Computed values

Q: What does SevenNet-l3i5 (machine-learned potential) give for GaAl7Sb2As6 (Pmm2)?
A: The energy of mixing from GaAl7As8 and GaAl7Sb8 in the Pmm2 structure is 38.57 meV/atom.